First-principles data

At the WC level, Ag3In4Sn [P4mm] (remark: doubtful) shows a density of electronic states g(E) within roughly 0.2 eV on either side of the Fermi level of 0.370 states/eV per atom. According to vdW-DF-C09, SrO2 [Pa-3] has an electron effective mass m* of 1.64 m_0. According to r2SCAN+D3(BJ), NbOI3 [C2] (remark: doubtful) has an electron effective mass m* of 4.06 m_0. At the r²SCAN level, Mg2Hg2S3Te [Pmmm] shows a mean atomic volume of 21.8 Å3/atom. At the PBEsol+SOC level, FeRhPd [P4/nmm] shows a magnetization M of 1.04 Bohr magnetons per atom. At the r2SCAN+rVV10 level, TiMo3Se2Te6 [P3m1] shows a lattice parameter a of 3.532 angstrom, a cell parameter along the c axis of 27.68 angstrom, a density ρ of 6.990 g cm⁻³, a mean nearest-neighbour distance of 2.671 angstrom, a minimum first-shell distance around Ti of 2.534 angstrom and a longest Ti bond length in the first coordination shell of 2.786 angstrom. According to TPSS, antiperovskite Sr3SnO ((001)-plane biaxial strain: -3%, cell clamped out of plane) has a strain energy per atom of 19.37 meV/atom and an average in-plane stress (tensile positive) of -4.021 GPa. According to OFR2, VW2 [I4/mmm] has a ΔEf of -0.10 eV atom⁻¹. According to LDA, V2CrMo [P4/mmm] has an elastic modulus C13 of 164.2 GPa, an elastic modulus C33 of 434.8 GPa, an elastic modulus C44 of 52.78 GPa, a νH of 0.361, a longitudinal sound speed in the polycrystalline material of 6.641 km s⁻¹ and a polycrystalline shear wave velocity of 3.098 km s⁻¹. According to DD-r2SCANH, Al5As4Bi [I-4] has a theoretical Eg of 1.98 eV. At the r²SCAN level, CdPt5Pd2 [I4/mmm] (+3.6% shear deformation between [001] and [100]) shows a mean nearest-neighbour distance of 2.733 angstrom, a minimum first-shell distance around Pd of 2.707 angstrom and a longest Pd bond length in the first coordination shell of 2.865 angstrom. According to PBEsol, In3VO4 [Imm2] has a ΔEf of -1.52 eV atom⁻¹. At the HSE06+D3(BJ) level, C34H24Te2 [C2/c] shows an electron effective mass m* of 1.30 m_0. According to PBEsol, Ti4TaCrGe4 [P3m1] has a density ρ of 6.732 g cm⁻³, a mean nearest-neighbour distance of 2.477 angstrom, a lattice parameter a of 3.421 angstrom, a cell parameter along the c axis of 17.40 angstrom and a mean distance d_avg of the 6 nearest atoms from the Ge site of 2.522 angstrom. At the r²SCAN level, LuAlH6 [R-3m] shows a mean atomic volume of 8.0 Å3/atom. According to PBEsol, Pt3Ag2Cu2 [C2/m] has a mean atomic volume of 14.5 Å3/atom. At the r²SCAN level, SrLa2RuO6 [R-3] (remark: doubtful) shows an electron effective mass m* of 2.70 m_0. According to PBEsol, Ca8CuNi3 [Pm] has a density of electronic states g(E) within roughly 0.4 eV on either side of the Fermi level of 0.766 states/eV per atom. According to r2SCAN+rVV10, MoWCo4Ni2 [Cmmm] (+1.2% (010) biaxial strain) has a theoretical Eg of 0.00 eV. According to r²SCAN, Ag4InGa5 [Cm] (remark: doubtful: it includes the strain energy of another functional's geometry) has a ΔEf of 0.08 eV atom⁻¹. According to r²SCAN, CaV2O6 [C2/m] (uniaxial [010] strain of -0.5%) has a longest Ca bond length in the first coordination shell of 2.354 angstrom and a mean transverse strain ε_trans of 0.203 %. According to r²SCAN, Y6Al3O2 [I4/mmm] has a density ρ of 4.154 g cm⁻³, a mean nearest-neighbour distance of 2.544 angstrom, a lattice parameter a of 4.648 angstrom, a cell parameter along the c axis of 23.92 angstrom and a mean first-shell distance at the Al site of 3.181 angstrom. Measurements on V3Pd (A15, Pm-3n) find a band gap of 0 eV (a metal, no gap). According to r²SCAN, V3Pd [Pm-3m] has a theoretical Eg of 0.00 eV. At the MACE-MPA-0 (machine-learned potential) level, Ta4Mo3 [C2/m] (+1% (001) biaxial strain) shows a strain energy per atom of 4.018 meV/atom and an average in-plane stress (tensile positive) of 3.699 GPa.